Calculations on a polar Pca2_1 Hf0.5Zr0.5O2(001) slab between the Ti faces of two TiN(111) electrodes shorted together (8 cation planes thick, ordered alloy, rock-salt TiN strained to fit the film, abrupt single-domain model, polarization counted from cubic fluorite, with 1/2 O removed and 1/2 N added for each outermost cation at its top interface, polarized away from the top interface) with TASK on r²SCAN+rVV10 geometries (remark: the same calculation in HSE06 missed its lab check; the film became distorted at an interface) yield an electron barrier Φe at the interface with negative bound polarization charge of 1.35 eV, an EC − EF at the interface that the polarisation points towards of 0.53 eV, a hole SBH at the interface on the tail side of the polarization vector of 3.95 eV and a depth of the valence-band maximum below the electrode Fermi level (P toward the interface) of 4.77 eV.